DFT results

When Ga3 Mg3 Pd1 Pt2 in P-62m, no. 189 is calculated with HSEsol, the density of states within about 0.2 eV of the Fermi level is 0.316 states/eV per atom. We ran r²SCAN+D3(BJ)-ATM on the (001) surface of BaIrGe in P213 (6.7 Å film) and found that its density of states within about 0.2 eV of the Fermi level is 0.422 states/eV per atom. We ran LDA on a (001) slab of Ca1 Ni1 Si2 in Cmcm, no. 63 (film 7.8 angstroms in thickness) and found that its density of states within about 0.2 eV of the Fermi level is 0.527 states/eV per atom. We ran HSE12s on a thin film exposing the (001) face of In1 Pd1 (film thickness ~10 Å) and found that its density of states within about 0.2 eV of the Fermi level is 0.267 states/eV per atom. When the (110) surface of CaZn2Al2 in P4/nmm (4.1 Å film) is calculated with r²SCAN+D3(BJ), the density of states within about 0.2 eV of the Fermi level is 0.523 states/eV per atom. When a (11-20) slab of Al2 Mo4 Ta1 W1 in R-3m, no. 166 (film 6.6 angstroms in thickness) is calculated with HSE06, the density of states within about 0.2 eV of the Fermi level is 0.740 states/eV per atom. When Nb6 Ta1 in I4/mmm, no. 139 is calculated with PBEsol, the density of states within about 0.2 eV of the Fermi level is 1.490 states/eV per atom, the shear modulus (Hill average) is 34.34 GPa, the Young's modulus (Hill average) is 97.04 GPa, the elastic constant C11 is 268.7 GPa, the elastic constant C12 is 147.0 GPa and the elastic constant C13 is 141.8 GPa. When Au5 Pt1 in Cmmm, no. 65 is calculated with r²SCAN+SOC, the density of states within about 0.2 eV of the Fermi level is 0.313 states/eV per atom.